DFT results

We ran r2SCAN+U on NaLa3V4O12 (space group P1) and found that its energy of formation is -3.06 eV per atom. In the lab, Ba3(PO4)2 (R-3m) shows a formation enthalpy of -992 kcal/mol (298 K). We ran r2SCAN+rVV10 on Ba3(PO4)2 (space group R-3m) and found that its energy of formation is -3.22 eV per atom. We ran DFT-r2SCAN on PtReF6 (space group C2/m) and found that its energy of formation is -1.76 eV per atom. When Tl2Au3Se2Br (space group C2/m) is calculated with r2SCAN+rVV10, the energy of formation is -0.27 eV per atom. When Nd(OH)3·H2O (space group P21/m) is calculated with r2SCAN+rVV10, the energy of formation is -1.76 eV per atom. We ran DFT-r2SCAN on Mn2PdRhTe2 (space group P-4m2) and found that its energy of formation is -0.46 eV per atom. When NaTlSi2O4(OH)4 (space group P1) is calculated with r2SCAN+rVV10, the energy of formation is -1.82 eV per atom. We ran DFT-r2SCAN on RuZn2H6 (space group Fm-3m) and found that its energy of formation is 0.04 eV per atom. When CrRu3Si3Te (space group R3) (no spin) is calculated with DFT-r2SCAN, the energy of formation is -0.18 eV per atom. When Na2SrO2 (space group Fdd2) is calculated with r2SCANh, the energy of formation is -1.86 eV per atom. We ran r2SCAN+U on Co5Mn2O8 (space group Immm) and found that its energy of formation is -1.48 eV per atom. We ran DFT-PBE on LaOsC2 (space group Amm2) and found that its energy of formation is -0.06 eV per atom. When Y2Mg3N4 (space group P3m1) is calculated with DFT-r2SCAN, the energy of formation is -1.32 eV per atom. When Mg7Pd (space group C2/m) is calculated with DFT-r2SCAN, the energy of formation is -0.18 eV per atom. When Ba3SnS4 (space group Pm-3m) is calculated with r2SCAN+rVV10, the energy of formation is -1.90 eV per atom. Measurements on As4O6 (monoclinic, P21/c) find a formation enthalpy of -312.8 kcal/mol (298 K). When As2O3 (space group Cc) is calculated with r2SCAN+D4, the energy of formation is -1.29 eV per atom. When Ga3Al2As3Te3 (space group P31m) is calculated with DFT-r2SCAN, the energy of formation is -0.44 eV per atom. When TlCoF4 (space group P4/mbm) is calculated with r2SCAN+U, the energy of formation is -2.13 eV per atom. When Lu3RuAl5 (space group P-62m) is calculated with DFT-r2SCAN, the energy of formation is -0.57 eV per atom. When Ba3Cd2As4 (space group C2/m) is calculated with DFT-r2SCAN, the energy of formation is -1.05 eV per atom. When TiNiBe (space group Cmcm) is calculated with DFT-r2SCAN, the energy of formation is -0.38 eV per atom. When Ba2AuNbO6 (space group I4/m) is calculated with DFT-HSE06, the energy of formation is -2.22 eV per atom. We ran DFT-PBE on Hf2Al3C4 (space group P6_3/mmc) and found that its energy of formation is -0.48 eV per atom. We ran DFT-r2SCAN on Sc2RhAl3 (space group P6_3/mmc) and found that its energy of formation is -0.82 eV per atom.